Calculations on the reaction [C2H2N3]* + Hf(NMe2)4 → NMe2* + [C2H2N3]Hf(NMe2)3* (Hf(NMe2)4 = tetrakis(dimethylamido)hafnium) at a full inhibitor layer of 1,2,4-triazole (bound by triazole + OH* → C2H2N3* + H2O; 4.2 per nm²) on non-crystalline HfO2 with 6.7 surface OH groups per square nanometer (in-plane cell area 1.19 nm²) with r2SCAN+rVV10 (remark: an unconfirmed saddle; one patch of a glass that a learned potential made) yield a smallest of 4 reacting Hf–N interatomic distances at the saddle point of 2.32 Å and a maximum reacting Hf-N separation at the transition state among 4 of 4.42 Å.
With r²SCAN, we obtain for the recoil ejection of F from the surface of Si(111) with an on-top H monolayer (one per top Si) in which F replaces H at an areal density of 0.9 nm⁻² (fluorine at the very top of the slab, attached through 1 F–Si bond, recoiling perpendicularly outward, 0 K, 1.15 nm² cell) (remark: Bader's method divides the host's own bonds unreliably) a mean Bader charge on the bonded Si neighbors before the kick of 0.65 e.
Calculations on the gas-phase silylation Pt(acac)2 + SiH4 → Pt(SiH3)(acac) + Hacac (Hacac: acetylacetone (enol), acac: acetylacetonate) with PBE0-D3(BJ)//ωB97X-D3(BJ) (remark: not checked against measurements; a species has a lower, rearranged form) yield a molar reaction enthalpy ΔrH at T = 298 K of 92.2 kJ/mol.
Calculations on the gas-phase reaction Cr(C6H6)(CO)3 → Cr(CO)3 + C6H6 with PBE0-D3(BJ) yield an interatomic distance from chromium to the carbon atom of the leaving ligand in the reactant of 2.188 Å, an overall Wiberg-Mayer bond order between the leaving ligand and the rest of the complex of 1.48, a net Bader charge on the leaving group in the reactant of -0.16 e and a vertical electronic dissociation energy (unrelaxed fragments) of 415 kJ/mol.
Calculations on the reaction O-H* + PCl3 → O-PCl2* + HCl on methylated amorphous SiO2 with 2.8 × 10¹⁴ Si-CH3/cm² and 1.4 × 10¹⁴ OH/cm² (SiOCH model) (supercell area 1.45 nm², p_gas = 10 Pa) with transition-state theory on r2SCAN+rVV10 (remark: this method missed its lab check on sticking probabilities; one patch of a glass that a learned potential made; the slab may have a lower form) yield an Arrhenius activation energy of the reaction from the adsorbed state at 250 °C of 1.39 eV, a log10 of the prefactor of the reaction from the adsorbed state in s⁻¹ at 250 °C of 11.6, a common logarithm of the forward reaction rate coefficient (per second, from the adsorbed state) at 250 °C of -1.8, a log10 of the rate constant of the reverse reaction in s⁻¹ at 250 °C of -3.5 and a lg of the reactive collision probability at the surface at 250 °C of -14.1.
Calculations on the reaction Ru(dmbd)(CO)3 → Ru(dmbd)(CO)2* + CO* (dissociative adsorption; dmbd = 2,3-dimethylbutadiene) on clean (0001) surface of Ru (in-plane supercell area 1.01 nm²) with r2SCAN+rVV10 (remark: not checked against measurements) yield an adsorption energy of the reactant before it reacts (negative values mean binding) of -4.03 eV, an energy of the product relative to the separated reactants of -3.98 eV and a best-site reaction energy, separated reactants to product (best of the sites found) of -4.74 eV.
Calculations on the reaction Ti(CH3CH(CH2)CH3)(N(CH3)2)2Cl* + H* → Ti(N(CH3)2)2Cl* + CH3CH(CH3)CH3* on Al-terminated γ-TiAl(110) with r2SCAN+rVV10//rev-vdW-DF2 (remark: this method puts whole depositions too far uphill; the slab's lower magnetic state isn't used) yield a reaction energy for separately adsorbed reactants and products of -0.45 eV.
Calculations on [Al(NH2OH)(H2O)5]³⁺ dissolved in water (octahedral, singlet, ligand bound by 1 O on N, protonated at amine N; ligand, in any protonation state: hydroxylamine) with ωB97M-V/SMD//B3LYP-D4 with no outer waters yield a HOMO level of -11.540 eV, an ε_LUMO (orbital may be diffuse) of 0.208 eV, a gas-to-solution transfer energy (continuum solvent model) of -1889.5 kJ/mol and an electric dipole moment μ (centre-of-mass origin) of 2.62 D.
Calculations on the gas-phase reaction TiCl4 + H2O → TiCl3(OH) + HCl with r2SCAN-D4//PBE0-D3(BJ) (remark: not checked against measurements; the barrier from the reactants' complex may be much higher) yield a Δ‡H (one step, 298 K, from separated reactants) of 30.3 kJ/mol.
With ωB97M-V//ωB97X-D3(BJ), we obtain for the gas-phase dissociative ionization e⁻ + SnMe3(NHtBu) → SnMe2(NHtBu) + CH3⁺ + 2 e⁻ (remark: not checked against measurements) a 0 K thermochemical threshold energy of 12.62 eV.
Calculations on an O atom (bonded to 1 In and 3 Zn; to 1 In, 1 Ga and 2 Zn without the defect; 2.25 Å from the defect) at an O vacancy (charge +2; the missing O was bonded to 1 In, 1 Ga and 2 Zn; nearest metals Zn at 1.6 Å, In at 2.3 Å, Zn at 2.3 Å, Ga at 2.7 Å and In at 3.4 Å) in non-crystalline InGaZnO4 formed by cooling at 270 kelvin per picosecond with r²SCAN (remark: such values missed their lab check; a learned potential made the glass) yield a ¹⁷O quadrupole coupling constant (C_Q) of 2.07 MHz and an asymmetry parameter η of the electric field gradient tensor of 0.63.
With DD-r2SCAN, we obtain for a Li-on-In substitution in zinc blende InP (overall spin moment 0 μB when the defect charge is 0, 1 μB when it is -1) (remark: one charge would lose its carrier to a band) an acceptor ionization energy (0/−) of -0.06 eV and an acceptor level (0/−) below Ec of 1.54 eV.
Calculations on a Nb-on-Si substitution in beta-Si3N4 (space group P63/m, #176) (q = +1, defect density 1×10²⁰ cm⁻³, without phonon-carrier scattering) with PBEsol (partly with r2SCAN force constants) + T-matrix and Boltzmann transport (remark: the same calculation in r2SCAN missed its lab check on dopants that give free carriers; the defect's scattering is probably a little low; this method makes the pure crystal's conductivity far too high) yield a mean phonon-defect scattering rate τ⁻¹ at a frequency of 2 THz of 3.3 ns⁻¹, a mean phonon-defect scattering rate τ⁻¹ at a frequency of 3 THz of 50 ns⁻¹, a mean phonon-defect scattering rate τ⁻¹ at a frequency of 4 THz of 230 ns⁻¹, a mean phonon-defect scattering rate τ⁻¹ at a frequency of 6 THz of 160 ns⁻¹, a mean phonon-defect scattering rate τ⁻¹ at a frequency of 8 THz of 120 ns⁻¹ and a mean phonon-defect scattering rate τ⁻¹ at a frequency of 12 THz of 97 ns⁻¹.
With rev-vdW-DF2, we obtain for the reaction CO2* → CO* + O* on Mo(110) precovered with 6.2 O per nm² (1.12 nm² cell) (remark: the layer rearranges into a higher form than its reference, and a lower one may exist) a C–O distance in the transition state, breaking bond of 1.62 Å, an imaginary frequency of the transition state (magnitude, rigid slab) of 329 cm-1, a net adsorbate charge at the transition state from Bader analysis of -1.37 e and a zero-point energy correction to the forward activation energy of -0.06 eV.
Calculations on LiSr2Ge3 (space group Fddd) (r2SCAN structure, axes a < b < c) with PBEsol yield a vF (Fermi-surface average) of 2.11 ×10⁵ m/s.
With rev-vdW-DF2, we obtain for the reaction SiClF3* → SiClF2* + F* on Si-terminated C49-TiSi2(021) (axes a < c < b) (remark: this method missed its lab check; DFT didn't follow the whole path) an activation barrier relative to the adsorbed reactant of 0.53 eV and an apparent activation energy relative to the gas-phase reactant of 0.29 eV.